First-principles data

| Formula | Symmetry | System | Method | Energy relative to the unstrained cell [meV/atom] | Mean in-plane stress, positive in tension [GPa] |
|---|---|---|---|---|---|
| orthorhombic Ti3SrBa2O9 | Amm2, #38 | under biaxial strain of -2.4% in the (001) plane | DFT (PBEsol) | 17.42 | -9.570 |